When cubic Fe₃AlGe in Pm3̄m is calculated with PBEsol, the net spin moment is 1.2 Bohr magnetons per atom.

We ran SevenNet-0 (machine-learned potential) on monoclinic MgHg₃S₃Se in Pm (+1% biaxial strain in the (001) plane) and found that its strain-induced change in total energy is 0.997 meV atom⁻¹ and its mean in-plane stress σ∥ (positive = tensile) is 0.600 GPa.

We ran HSE06 on HfSiC2 in P63mc (+1.6% biaxial strain in the (0001) plane, other dimensions held) and found that its calculated band-gap energy is 2.0 eV.

We ran PET-OMat-S (machine-learned potential) on YRu2RhSi2 in Cmmm (+1.12% shear strain between [100] and [001]) and found that its strain-induced change in total energy is 0.691 meV atom⁻¹ and its shear stress σs is 1.215 GPa.

When orthorhombic MnFe₂Pd₂Ni₇ in Pmm2 (+1.6% uniaxial strain along [010]) is calculated with TPSS, the net spin moment is 1.2 Bohr magnetons per atom.

When orthorhombic MnFe₃ in Cmmm is calculated with PBE (remark: doubtful), the density of electronic states g(E) within roughly 0.2 eV on either side of the Fermi level is 1.774 states/eV per atom and the ⟨vF⟩ is 2.751 10⁵ m/s.

When YFeCu in Imma is calculated with PBE, the longest Y bond length in the first coordination shell is 3.196 Å.

We ran AM05 on cubic AlBiO₃ (at 10 GPa) and found that its calculated band-gap energy is 1.7 eV.